First-principles data

| crystal | space group | case | method | E_vac − E_VBM [eV] |
|---|---|---|---|---|
| InSe | R3m | 2D slab, 3 monolayers | HSE06@PBE | 5.81 |